Calculated properties

crystal; functional; remark; activation barrier from the adsorbed reactant [eV]
cleavage of iodine from surface-bound SiBr3I, with SiBr3 and I both staying adsorbed, on tetragonal MoSi2(112) terminated by silicon; r²SCAN+rVV10//rev-vdW-DF2; "the same calculation in rev-vdW-DF2 missed its lab check; an adsorbate has partly split"; 0.53